First-principles data

rhombohedral As2 B4 In1 P3 (R3m, no. 160) by vdW-DF2 -> density of electronic states g(E) within roughly 0.2 eV on either side of the Fermi level 0.200 states/eV per atom
Sc2RuCu (Fm-3m) by HSE06 -> density of electronic states g(E) within roughly 0.2 eV on either side of the Fermi level 0.482 states/eV per atom, mean Fermi speed 6.339 10⁵ m/s, G_VRH 50.36 GPa, VRH-averaged elastic modulus E 132.9 GPa, elastic stiffness constant C11 180.8 GPa, elastic stiffness constant C12 93.17 GPa
Nb4FeIr3 (I4/mmm) by rev-vdW-DF2 -> density of electronic states g(E) within roughly 0.2 eV on either side of the Fermi level 1.003 states/eV per atom
orthorhombic As2 B1 In2 Sb1 (Imm2, no. 44), -0.5% uniaxial strain along [100] by r2SCAN -> density of electronic states g(E) within roughly 0.2 eV on either side of the Fermi level 0.111 states/eV per atom, energy relative to the unstrained structure 0.203 meV atom⁻¹, longitudinal stress in uniaxial tension (+) or compression (−) -0.410 GPa
trigonal S4 Se2 Sn1 Ta2 (P3m1, no. 156) by rVV10 -> density of electronic states g(E) within roughly 0.2 eV on either side of the Fermi level 0.816 states/eV per atom
CaPt2ZnSn (P4/nmm) by HSE06 -> density of electronic states g(E) within roughly 0.2 eV on either side of the Fermi level 0.398 states/eV per atom
rhombohedral Bi1 O6 Sr3 (R-3, no. 148), +1% uniaxial strain along [0001] by r2SCAN (remark: doubtful: the average over energy may be far from the value at the Fermi level itself, and can even change the other way) -> density of electronic states g(E) within roughly 0.2 eV on either side of the Fermi level 1.175 states/eV per atom
cubic Mo2 Ta1 (Fd-3m, no. 227) by PBEsol -> density of electronic states g(E) within roughly 0.2 eV on either side of the Fermi level 1.061 states/eV per atom
cubic Sr (Im-3m, no. 229), -1.5% biaxial strain in the (111) plane by r2SCAN+rVV10 -> density of electronic states g(E) within roughly 0.2 eV on either side of the Fermi level 1.381 states/eV per atom, mean Fermi speed 2.822 10⁵ m/s, energy relative to the unstrained structure 2.281 meV atom⁻¹, mean biaxial stress (tension positive) -0.469 GPa
hexagonal Ga1 Ni1 Ta1 (P-62m, no. 189) by vdW-DF3-opt1 -> density of electronic states g(E) within roughly 0.2 eV on either side of the Fermi level 0.479 states/eV per atom, energy relative to the F-43m phase 21.81 meV atom⁻¹
Sr5CaLi4 (P4/mmm) by vdW-DF-cx -> density of electronic states g(E) within roughly 0.2 eV on either side of the Fermi level 0.864 states/eV per atom
rhombohedral Au1 La2 O6 Pd1 (R-3, no. 148) by vdW-DF-C09 -> density of electronic states g(E) within roughly 0.2 eV on either side of the Fermi level 0.403 states/eV per atom
tetragonal Hf1 Pd4 Pt2 Zr1 (P4/mmm, no. 123), +1.6% biaxial strain in the (110) plane, other dimensions held by vdW-DF3-opt2 (remark: doubtful: the average over energy may be far from the value at the Fermi level itself, and can even change the other way) -> density of electronic states g(E) within roughly 0.2 eV on either side of the Fermi level 0.345 states/eV per atom
Al2RuCu2 (I4/mmm) by MS-PBEl -> density of electronic states g(E) within roughly 0.2 eV on either side of the Fermi level 0.271 states/eV per atom
Ca5Tl4Sn (P4/mmm) by LDA -> density of electronic states g(E) within roughly 0.2 eV on either side of the Fermi level 0.519 states/eV per atom
tetragonal Pb2 Pt2 S1 Se3 (P4mm, no. 99) by r2SCAN -> density of electronic states g(E) within roughly 0.2 eV on either side of the Fermi level 0.381 states/eV per atom